Task: estimate the r2SCAN meta-GGA result for KMg4As3 in P4/mmm.
Answer: electronic permittivity 6.60

Task: estimate the r2SCAN meta-GGA result for SiO(SO4) in C2/c.
Answer: electronic permittivity 2.85